First-principles data

When Mg3Hg2ZnS6 (P3m1) is calculated with rVV10+SOC, the volume is 24 Å³ per atom.